crystal; space group; case; functional; remark; result
V2MoMn; -; (110) film, about 8 Å thick; PBEsol+DMFT; -; computed E_g 0.00 eV
MgAg3ZnGa; P21/m; -; DFT (r2SCAN); -; density of electronic states g(E) within roughly 0.4 eV on either side of the Fermi level 0.262 states/eV per atom
rhombohedral Hf2N2Zr; R3m; hydrogen atom occupying a nitrogen lattice site (next to 3 Hf and 3 Zr), on 1 of 14 sublattice sites; rev-vdW-DF2; -; density of electronic states g(E) within roughly 0.4 eV on either side of the Fermi level 0.453 states/eV per atom
trigonal Pt2S4Se2Sn; P3m1; -; MGGAC; -; "computed widest gap in the density of states around E_F 1.169 eV; computed E_LUMO − E_HOMO 1.169 eV"
HfZr3O; R-3m; N substituting for O, 1 in 7; HSE12; -; density of electronic states g(E) within roughly 0.4 eV on either side of the Fermi level 0.528 states/eV per atom
monoclinic Hf3Se4Te2; C2/m; neutral interstitial selenium, 27-atom simulation cell, with respect to the elemental phases; r²SCAN+rVV10; doubtful: it includes the strain energy of another functional's geometry; formation enthalpy 1.53 eV
monoclinic Bi2Pb3S6; C2/m; aluminum atom occupying a lead lattice site (site 3 of 3), 16.7% Al substitution; r²SCAN+rVV10; -; "computed widest gap in the density of states around E_F 0.845 eV; computed E_LUMO − E_HOMO 0.000 eV"
WTe2; -; S substituting for Te in a sheet, 1 in 24; MACE-MPA-0 (machine-learned potential); -; substitutional energy -1.19 eV
tetragonal CoHfSi; I4/mmm; -; DFT (r2SCAN); -; "unit-cell edge length a 3.699 Å; c 12.71 Å; ρ 10.14 g/cm3; ⟨d_NN⟩ 2.449 Å; shortest nearest-neighbor distance 2.318 Å"
CoFeNi; -; film with its surfaces parallel to the (001) planes, thickness: approx. 11 Å, indexing: ordered cell, substitution: Al for outermost Fe; hybrid DFT (HSE06); -; "spin polarization near E_F -12.58 %; largest local spin magnetic moment μ_spin 3.180 μ_B"
rhombohedral Ca4LaTe8Y3; R-3m; bromine atom occupying a tellurium lattice site (next to 3 Ca, 1 La and 2 Y), on 1 of 16 sublattice sites; BEEF-vdW; -; density of electronic states g(E) within roughly 0.4 eV on either side of the Fermi level 0.524 states/eV per atom
rhombohedral BaRh2Sb(10-10) surface; R-3m; film 3.9 angstroms in thickness; DFT (r2SCAN); -; surface energy per unit area 1.11 J m-2
tetragonal Ge2MgP4Zn; I-4; -; DFT (PBEsol); -; "hole effective mass (harmonic mean over directions) 0.228 m_e; modulus of rigidity (Hill average) 38.67 GPa; E_VRH 99.11 GPa; C11 111.9 GPa; C12 56.37 GPa; C13 59.24 GPa"
tetragonal Ag4AlLa5; P4/mmm; -; HISS; -; computed E_g 0.00 eV
ScBN2; P3m1; -; DFT (r2SCAN); -; volume per atom 10.2 Å3/atom
IrCo2Ag; R-3m; Ni substituting for Co (next to 9 Co and 3 Ir), 25% Ni; PBEsol+DMFT; -; "maximum long-time d-shell magnetic moment in the paramagnetic phase 1.456 μ_B; largest instantaneous d-shell moment m_inst 1.814 μ_B"
monoclinic AlAs3BGa(010) surface; Cm; film 3.8 angstroms in thickness; WC; doubtful: it includes the strain energy of another functional's geometry; surface energy per unit area 0.65 J m-2
hexagonal MoTe8TiW2; P-6m2; neutral interstitial tellurium, 36-atom simulation cell, with respect to the elemental phases; hybrid DFT (HSE06); doubtful: it includes the strain energy of another functional's geometry; formation enthalpy 1.81 eV
tetragonal Ga4ScV2; I4/mmm; neutral scandium on the vanadium site, 28-atom simulation cell, with respect to the elemental phases; DFT (r2SCAN); doubtful: the cells may be in different spin or electronic states, so their differences needn't come from the stated change; formation enthalpy -0.45 eV
cubic CuTe4Zr2; Fd-3m; neutral zirconium on the copper site, cell size N_atoms = 28; DFT (r2SCAN); -; density of electronic states g(E) within roughly 0.4 eV on either side of the Fermi level 0.644 states/eV per atom
F8Ni2Pt; -; film with its surfaces parallel to the (001) planes, thickness: approx. 8 Å, indexing: ordered cell, substitution: Br for outermost F; DFT (PBEsol); -; computed E_g 0.45 eV
BaSrAgBi; F-43m; -; DFT (PBEsol); -; E_form -0.65 eV per atom
InRhF6; C2/m; -; r²SCAN-L; doubtful: it includes the strain energy of another functional's geometry; E_form -2.12 eV per atom
monoclinic Sn5Te6; C2/m; indium atom occupying a tin lattice site (site 1 of 3), on 1 of 15 sublattice sites; HSEsol; -; density of electronic states g(E) within roughly 0.4 eV on either side of the Fermi level 0.416 states/eV per atom